TiNiGe in Pnma; DFT (r2SCAN); ρ: 7.23 g/cm³; decomposition energy ΔE$_d$ (compound minus competing phases): 48 meV per atom; cohesive energy: 5.11 eV per atom; DOS(E$_F$): 0.12 per eV per atom; vs expt.: density = 7.11 g/cm³ (NiTiSi type, 293 K, X-ray density, X-ray diffraction)